According to r2SCAN meta-GGA, Mo substituting for Ni at the (101) twin boundary in MnP-type NiSi (0.99 solute atoms per nm²) (remark: a lower structure may exist; the functionals differ on the solute's moment) has a magnetic moment of the Mo solute of 0.40 μB.